Calculated properties

[DFT-r2SCAN] tetragonal IrV7 (space group I4/mmm): reflectivity (450 nm) = 53 %, reflectivity (550 nm) = 60 %, reflectivity (633 nm) = 62 %, reflectivity (650 nm) = 62 %